Calculated properties

## CrCsI$_{5}$K (P4$_{2}$mc, No. 105)
r²SCAN results
formation energy: -1.1 eV/atom

## ordered CsK$_{2}$Sb$_{0.5}$P$_{0.5}$ (R$\bar{3}$m, No. 166)
r²SCAN+rVV10 results
volume: 36 Å³/atom

## LiSe$_{4}$SiY (P2$_{1}$, No. 4)
r²SCAN results
density: 4.17 g/cm³
energy above competing phases: 14 meV/atom
cohesive energy: 4.26 eV/atom

## BaCu$_{2}$Se$_{4}$Zr (Pma2, No. 28)
HSEsol results
calculated band gap: 2.0 eV